According to rev-vdW-DF2, Re substituting for Cu in stannite Cu2HgSnSe4 (I-42m) (1 in 8) has a calculated ε(lowest unoccupied) − ε(highest occupied) of 0.000 eV.